First-principles data

According to r2SCAN, Cu<sub>2</sub>IrO<sub>6</sub> (Pnnm) has a unscreened plasma energy of free electrons of 1.87 eV, a least unscreened plasma energy over polarisations of 1.33 eV, a lowest plasmon of 6.74 eV, a plasmonic quality −ε1/ε2 at 633 nm of 0.25, a sunlight absorbed by an opaque piece of 45 % and a daylight through a 10 nm film of 30 %. According to r2SCAN+rVV10, K3Sm2AcSe6 (C2/m) has a mean electron effective mass of 0.55 electron masses. According to r2SCAN, Zr<sub>4</sub>IrC<sub>2</sub> (Cmcm) has a mean interband ε2 from 800 to 2500 nm of 42. According to r2SCAN+U, Ni<sub>2</sub>Pt<sub>3</sub>O<sub>8</sub> (C2/m) has a formation energy of -0.83 eV per atom.